When interstitial H near the SiO₂ interfaces with the +c and −c polar faces of 4H-SiC (interface model 3) (2.3 Å into the 4H-SiC from interface 2, the C face, (000-1), of 4H-SiC against SiO2, bonded to 1 C at charge +1, bonded to 3 Si at charge -1) is calculated with TASK (remark: one site in one model; its depth differs with its charge; the same calculation in HSE06 missed its lab check), the ε(+1/-1) − E_VBM, 4H-SiC is 1.84 eV.